With HSE06, we obtain for Rb₂TeSeS₄ (P1) (+1.2% [001] uniaxial strain) a longest Te bond length in the first coordination shell of 2.850 Å and a mean lateral strain ε_lat of -0.400 %.